| Compound | Space group | Case | Theory | Theoretical E_gap [eV] | expt. |
|---|---|---|---|---|---|
| HfO4Si | C2/m | keeping the HfTiO4 lattice | HSE06 hybrid DFT | 5.47 | unstrained HfO4Si (amorphous): band gap 6.0 eV |